DFT results

Calculations on gaseous RuCl2(CO)3 (name: tricarbonyldichlororuthenium) with binary-encounter-Bethe (BEB) theory on Hartree-Fock orbitals with an ωB97M-V threshold (remark: not checked against measurements; Hartree-Fock's electronic state may differ from DFT's) yield a total electron-impact ionization cross section at 10 eV of 0.0315 Å², a total electron-impact ionization cross section at 12 eV of 0.607 Å², a total electron-impact ionization cross section at 15 eV of 2.38 Å², a total electron-impact ionization cross section at 20 eV of 5.53 Å², a total electron-impact ionization cross section at 30 eV of 11.1 Å² and a total electron-impact ionization cross section at 50 eV of 16.2 Å². Calculations on gaseous SiF3(SH) (name: trifluoro(sulfanyl)silane) with ωB97M-V without VV10//ωB97X-D3(BJ) (remark: not checked against measurements) yield an orientationally averaged static electronic polarizability of 6.43 Å³. With HSE06 on r²SCAN geometries, we obtain for an O atom (bonded to 3 In and 1 Zn; 3.06 Å from the defect) at interstitial H (charge -1; as a hydroxyl; nearest metals In at 2.5 Å, In at 2.7 Å, Zn at 2.8 Å, Zn at 2.8 Å and In at 2.9 Å) in In-Ga-Zn oxide (amorphous, 2:1:1 metal atomic ratio) (remark: such values missed their lab check; a learned potential made the glass; the structure isn't a minimum in HSE06; metals trap two of the electrons, and in HSE06 such forms are almost never as stable as charge +1; includes a lasting rearrangement of the glass; the sign means little, as η is near 1) a nuclear quadrupole coupling constant C_Q of ¹⁷O of 3.11 MHz. With HSE06 ΔSCF on r²SCAN+rVV10 geometries, we obtain for a surface Si atom (bonded to 3 O, and to N of the adsorbate; 1.0 Å below the adsorbate-free surface's top heavy atom) beside reacted NH (turned into H2NO (with OH from the slab, on Si)) on α-quartz SiO2(0001) with a geminal silanol density of 9.7 nm⁻² (coverage = 0.70/nm2) (remark: its lab check passed, but had no case like this; other products may be lower) a binding energy Eb of the silicon 2p3/2 level with respect to the vacuum level of the surface without adsorbates (calibrated to one measured line) of 108.41 eV and a Si 2p3/2 core-level shift with respect to the substrate line of -0.33 eV. With r²SCAN on r²SCAN+rVV10 geometries, we obtain for reacted Cl2 (split into 2 × Cl (on Ge)) on Ge(100)-p(2×2) (clean, buckled dimers) (coverage = 0.78/nm2) (remark: other products may be lower) an adsorption-induced vacuum level shift ΔE_vac (relative to the surface without adsorbate) of 0.52 eV. With DFT-PBEsol, we obtain for pseudomorphic Nb on bare ZrN(100) (remark: the same calculation in r2SCAN+rVV10 missed its lab check on wetting) a film growth energy per atom for ML 1 with unstrained bulk metal as the reference (negative sign = wetting) of 1.18 eV, an incremental formation energy per atom of layer 2 vs. unstrained bulk metal of -0.27 eV, an incremental formation energy per atom of layer 3 vs. unstrained bulk metal of -0.32 eV and a γ(1 ML/substrate) − γ(bare substrate), with μ_metal = E_bulk of 1.80 J/m^2. With LAK on r²SCAN geometries, we obtain for an O atom (bonded to 1 In and 3 Zn; 3.82 Å from the defect) at an O vacancy holding two H (charge +2; as one H on metal and a hydroxyl; the missing O was bonded to 3 In and 1 Zn; nearest metals Zn at 2.1 Å, In at 2.1 Å, In at 2.2 Å, In at 2.7 Å and Zn at 2.8 Å) in amorphous In-Zn-O with In:Zn = 1:3 (remark: such values missed their lab check; a learned potential made the glass) a nuclear quadrupole coupling constant C_Q of ¹⁷O of 2.14 MHz. Calculations on Sb on Si's site next to interstitial H in diamond cubic Si (Fd-3m) (in its lowest form at each charge) with DFT (r2SCAN) yield a P_min (q = 0), lowest principal value of the elastic dipole tensor Pij (P > 0 for expansion) of 7.7 eV, an intermediate eigenvalue of the elastic dipole tensor in charge state 0 (positive for lattice expansion) of 7.7 eV and a maximum eigenvalue of the elastic dipole tensor Pij for q = 0 (positive = expansive) of 9.2 eV. Calculations on a free-standing 0.46 nm diameter [100] nanowire of Al3Sc (Pm-3m) (4 atoms per repeat, as Al3Sc) with PBEsol on rescaled r²SCAN geometries yield a max. site magnetic moment of 0.23 Bohr magnetons, a minimum local magnetic moment (negative if antiparallel to the largest) of 0.00 Bohr magnetons and a signed sum of atomic magnetic moments in the 4-atom cell of 0.32 Bohr magnetons. Calculations on a Zn atom (bonded to 4 O; 3.95 Å from the defect) at interstitial H (charge -1; as a hydroxyl; nearest metals Zn at 2.5 Å, Zn at 2.6 Å, Zn at 2.7 Å, In at 2.8 Å and Zn at 3.0 Å) in amorphous In-Zn-O with In:Zn = 1:1 with HSE06 on r²SCAN geometries (remark: such values missed their lab check; a learned potential made the glass; it may ionize in a larger cell; metals trap two of the electrons, and in HSE06 such forms are almost never as stable as charge +1; includes a lasting rearrangement of the glass) yield a ⁶⁷Zn quadrupole coupling C_Q (eQV_zz/h) of -27.4 MHz. Calculations on gaseous RuF(CO) (name: carbonylfluororuthenium) with ωB97M-V//ωB97X-D3(BJ) yield an energy of the optimised anion relative to the vertically formed anion of -0.20 eV. With optB88-vdW//rev-vdW-DF2, we obtain for SiHN(CH3)2(ads) → N(CH3)2(ads) + SiH(ads) on Mo(110) (remark: the same calculation in rev-vdW-DF2 missed its lab check) a forward barrier Ea,fwd, referenced to the adsorbed reactant of 0.39 eV. Calculations on Ca on C's site in C (Fd-3m) (charge -1, 1 unpaired electron, no free-carrier scattering, 1e20 defects/cm³) with r²SCAN + T-matrix and Boltzmann transport (remark: this method missed its lab check on dopants that give free carriers; leaves out scattering by the defect's spin or reorientation) yield a mean phonon-defect scattering rate at 4 THz (mass perturbation only) of 0.27 ns⁻¹, a mean phonon-defect scattering rate at 6 THz (mass perturbation only) of 1.7 ns⁻¹, a mean phonon-defect scattering rate at 8 THz (mass perturbation only) of 8.1 ns⁻¹, a mean phonon-defect scattering rate at 12 THz (mass perturbation only) of 160 ns⁻¹, a mean phonon-defect scattering rate at 16 THz (mass perturbation only) of 130 ns⁻¹ and a mean phonon-defect scattering rate at 24 THz (mass perturbation only) of 70 ns⁻¹. With PBE0-D3(BJ)//ωB97X-D3(BJ), we obtain for NO⁻ formation from Co(CO)2(NO)(N2) by gas-phase DEA with loss of neutral Co(CO)2(N2) (remark: not checked against measurements) a thermochemical reaction threshold ΔE(0 K) of 1.60 eV. Calculations on orthorhombic Ta5P3 (Pnma, #62) with optB88-vdW//rev-vdW-DF2 (remark: not checked against measurements) yield a ΔHf (from solid Ta and black phosphorus) of -0.72 eV per atom. Calculations on Cl at the Σ3 (111)[1-10] symmetric tilt grain boundary in fcc Cu (one solute atom per 0.66 nm²) with DFT-PBEsol (remark: only its sign in r2SCAN was checked against measurements) yield a Δ(2γ_int) per solute atom in the Rice-Wang model, solute in the as-cleaved position (negative = embrittling) of -2.82 eV. Calculations on CNH* dissociation into NH* and C* on the Al/Ni-terminated NiAl(110) surface with optB88-vdW//rev-vdW-DF2 (remark: not checked against measurements) yield a ΔrE for separately adsorbed species of -0.42 eV. With ωB97X-D3(BJ), we obtain for the gas-phase abstraction Rh(Me-amd)(CO)2 + H → Rh(CH3NC(CH3)NCH2)(CO)2 + H2 (Me-amd: N,N'-dimethylacetamidinate) an activation entropy at 298 K and 1 bar relative to the separated reactants on the doublet surface of -99.5 J/(mol K) and a zero-point energy correction to the activation enthalpy from separated reactants (doublet pathway) of -5.8 kJ/mol. With RPBE, we obtain for P_Al at the Σ5 (310)[001] STGB of CsCl-type RhAl (solute concentration at the boundary of 1 atom/0.84 nm²) (remark: not checked against measurements) a Rice-Wang change in work of separation per solute atom, solute at its most stable site on either fracture surface (negative if embrittling) of -1.12 eV. Calculations on gaseous AsMe2(iPr) (name: isopropyldimethylarsine) with binary-encounter-Bethe (BEB) theory on Hartree-Fock orbitals with an ωB97M-V threshold (remark: not checked against measurements) yield a maximum total electron-impact ionization cross section of 18.0 Å² and a position of the maximum in the electron ionisation cross-section of 70 eV. Calculations on an In atom (bonded to 6 O; 3.84 Å from the defect) at an O vacancy holding one H (charge +1; as H on metal; the missing O was bonded to 1 In and 3 Ga; nearest metals Ga at 2.0 Å, Ga at 2.3 Å, Ga at 2.4 Å, In at 2.5 Å and Ga at 3.7 Å) in InGaZnO4 in the amorphous phase with LAK on r²SCAN geometries (remark: such values missed their lab check, which had only other elements; a learned potential made the glass) yield a ¹¹⁵In nuclear quadrupole coupling constant (C_Q) of -187 MHz. Calculations on an O atom (bonded to 2 In and 1 Ga; 3.21 Å from the defect) at an O vacancy (charge +2; the missing O was bonded to 2 In and 1 Ga; nearest metals In at 2.1 Å, Ga at 2.4 Å, In at 2.8 Å, In at 3.1 Å and In at 3.5 Å) in amorphous In-Ga oxide (In:Ga = 3:1) with HSE06 on r²SCAN geometries (remark: such values missed their lab check; a learned potential made the glass; includes a lasting rearrangement of the glass) yield a nuclear quadrupole coupling constant C_Q of ¹⁷O of 6.03 MHz. With DFT (r2SCAN), we obtain for a Ga atom (bonded to 4 O; 3.26 Å from the defect) at interstitial H (charge -1; as a hydroxyl; nearest metals Ga at 2.4 Å, Ga at 2.5 Å, Ga at 2.9 Å, In at 3.1 Å and Ga at 3.3 Å) in amorphous In-Ga-Zn oxide (In:Ga:Zn = 1:4:1) (remark: such values missed their lab check; a learned potential made the glass; metals trap two of the electrons, and in HSE06 such forms are almost never as stable as charge +1) a C_Q(⁷¹Ga) of -11.3 MHz and an EFG asymmetry parameter η of 0.79. Calculations on the gas-phase reaction Hf(CH3)2Cp2 + Si(O)(OSiH3)2 → Hf(OSi(OSiH3)2(cyclo[CHCHCHCHCH]))(CH3)2Cp (second reactant: a molecular model of a silanone, which is an Si=O; surface modeled: silica) with ωB97X-D3(BJ) yield an activation entropy at 298 K and 1 bar relative to the separated reactants on the singlet surface of -211.9 J/(mol K) and a zero-point vibrational energy contribution to the enthalpy of activation from separated reactants along the singlet path of 7.1 kJ/mol.